Calculated properties

* HfSTe (P-3m1), Sb substituting for Te, 1 in 8: r²SCAN D(E) averaged from about 0.4 eV below to about 0.4 eV above EF 0.255 states/eV per atom
* TiAl3-type Pd3In (I4/mmm): WC D(E) averaged from about 0.4 eV below to about 0.4 eV above EF 0.553 states/eV per atom
* rutile IrO2: WC D(E) averaged from about 0.4 eV below to about 0.4 eV above EF 0.470 states/eV per atom
* tetragonal intermetallic Ni2AuSn (I4/mmm), lead substituting for tin, 1 of 8 replaced: HSE (remark: doubtful) D(E) averaged from about 0.4 eV below to about 0.4 eV above EF 0.333 states/eV per atom
* trigonal intermetallic Cu2Al3 (P-3m1), zirconium substituting for aluminum (6-fold site), 1 of 27 replaced: OFR2 D(E) averaged from about 0.4 eV below to about 0.4 eV above EF 0.321 states/eV per atom
* rhombohedral intermetallic Ca2Pd3Au (R-3m), neutral calcium vacancy defect, 24-site supercell: rMS-RPBEl D(E) averaged from about 0.4 eV below to about 0.4 eV above EF 0.449 states/eV per atom
* tetragonal intermetallic Mn3FeAl4 (P4/mmm), ruthenium substituting for iron, 1 of 4 replaced: GGA-PBEsol D(E) averaged from about 0.4 eV below to about 0.4 eV above EF 0.857 states/eV per atom, electron spin polarization in an energy window around EF -46.19 %, total spin magnetic moment of the cell 23.99 μ_B, largest atomic spin magnetic moment 2.110 μ_B
* triclinic ordered Ta1.6Nb0.4C (P-1): HSE D(E) averaged from about 0.4 eV below to about 0.4 eV above EF 0.220 states/eV per atom